Formula  Symmetry  System  Theory  Result  measured
double perovskite Ba2LuSbO6  -  gap: HSE06, wavelength: 266, thickness: 500  HSE06 (with PBE's spin-orbit coupling added)  computed lowest direct gap minus fundamental gap (SOC included) 0.00 eV  -
AcPd  Cmcm  -  DFT (r2SCAN)  net magnetic moment μ 0.00 μB per atom  -
Na2BiSbS4  #37  -  DFT (r2SCAN)  mean atomic volume 23.8 Å3/atom  -
TiRh  #62  -  DFT (r2SCAN)  formation enthalpy -0.76 eV per atom  TiRh (phase not stated): formation enthalpy = -143 kJ/mol, or -0.741 eV/atom (calorimetry at 1400 K, high-temperature mixing calorimetry)